Crystal, Symmetry, Theory, Result
Ta₃YO₉, P2₁/m, MS2, average volume per atom 12 Å3/atom
(11-23) Sb₂AsTe surface, R-3m, r²SCAN+rVV10, γ_surf 0.3 J/m2